* bare Ge(100), with buckled dimers (p(2×2)), O atom (bonded to O, and to Ge of the surface; one of 2 alike) of intact adsorbed O3, coverage 0.78 per nm²: r2SCAN on r2SCAN+rVV10 geometries (remark: at best metastable, as a reacted form is lower; less sure, as electrons probably drifted into a level that the hole pulls down) Q_Bader of O (final state, incl. core-hole charge) -0.35 e, number of electrons gained by the adsorbate on core-hole formation from Bader analysis, which overestimates the charge transfer 0.50
* clean (-111) face of ZrO2 in the monoclinic phase, surface O atom (bonded to 2 Zr, and to Br of the adsorbate; 0.1 Å above the adsorbate-free surface's top heavy atom) beside reacted Br2 (split into Br (on Zr) and Br (on O and Zr)), adsorbed at an areal density of 0.75/nm²: r2SCAN on r2SCAN+rVV10 geometries (remark: other products may be lower) ground-state QTAIM charge of O -1.01 e, Q_Bader of O (final state, incl. core-hole charge) -0.67 e
* α-Al2O3 (R-3c), C on O's site next to Zr on Al's site, charge +1: r2SCAN Bader charge on a single O atom at 2.1 Å from the defect centre -1.57 e, Bader charge on a single Al atom at 2.1 Å from the defect centre 2.48 e, Bader charge on a single Al atom at 2.2 Å from the defect centre 2.47 e, net Bader charge of one oxygen atom located 2.3 Å from the center of the defect, for the lower-valued of 2 kinds of site there -1.63 e, net Bader charge of one oxygen atom located 2.3 Å from the center of the defect, for the higher-valued of 2 kinds of site there -1.55 e, Bader charge on a single O atom at 2.4 Å from the defect centre -1.39 e
* silanol-terminated SiO2 (α-cristobalite, (101) face) with 4.9 single ≡Si–OH sites per nm², surface O atom (bonded to Si, and to Co of the adsorbate; 0.3 Å below the adsorbate-free surface's top heavy atom) beside the adsorbed product of the step O-Co(C5H5)* + H2S → O-Co(SH)* + CpH (earlier: CoCp2 binds at O-H and loses Cp as CpH), adsorbed at an areal density of 0.61/nm²: r2SCAN on r2SCAN+rVV10 geometries (remark: the product may have lower forms) ground-state QTAIM charge of O -1.44 e, Q_Bader of O (final state, incl. core-hole charge) -0.83 e
* a-HfO2 (6.7 OH/nm²), surface O atom (bonded to 3 Hf, and to Zr of the adsorbate; 2.6 Å below the adsorbate-free surface's top heavy atom) beside the adsorbed product of the step O-H* + Zr(NMe2)4 → O-Zr(NMe2)3* + HNMe2, adsorbed at an areal density of 0.84/nm²: r2SCAN on r2SCAN+rVV10 geometries (remark: one small patch, and a learned potential made the glass; the product may have lower forms) ground-state QTAIM charge of O -1.36 e, Q_Bader of O (final state, incl. core-hole charge) -0.83 e
* hexagonal lanthanum oxide, Ge–vacancy complex (Ge(La)–v(O)), charge state -1, at the O site coordinated by 4 La at 2.37–2.45 Å: r2SCAN Bader charge on a single O atom at 4.1 Å from the defect centre -1.37 e, Bader charge on a single La atom at 4.3 Å from the defect centre 2.06 e, Bader charge on a single O atom at 4.4 Å from the defect centre -1.41 e, Bader charge on a single La atom at 5.2 Å from the defect centre 2.08 e, Bader charge on a single La atom at 5.4 Å from the defect centre 2.08 e
* α-tin monoxide (P4/nmm), K incorporated on the Sn sublattice (K(Sn)), charge -1, atom: O with 3 Sn at 2.13 to 2.15 Å and 1 K at 2.61 Å, 2.6 Å from the defect: r2SCAN O Bader charge q (ground state) -1.31 e, change in O Bader charge relative to the perfect crystal 0.01 e